{"compound": "amorphous InGaZnO4 with a low mass density of 5.53 g cm⁻³", "system": "In atom (with a share of the trapped electrons; neighbours O at 2.21, 2.25, 2.30, 2.39 and 2.42 Å; nearest metal In at 2.87 Å; 2.76 Å from the defect) at interstitial H (charge -1; as a hydroxyl; nearest metals Ga at 2.3 Å, Zn at 2.6 Å, In at 2.8 Å, In at 2.8 Å and Zn at 2.9 Å)", "method": "HSE06 ΔSCF on r²SCAN geometries", "remark": "not checked against measurements; a learned potential made the glass; it may ionize in a larger cell; metals trap two of the electrons, and in HSE06 such forms are almost never as stable as charge +1; includes a lasting rearrangement of the glass; without the cell's charged background, about 0.2 eV higher per unit of positive charge", "core-level In 3d binding-energy shift (relative to its element's mean in the defect-free film) [eV]": -0.78}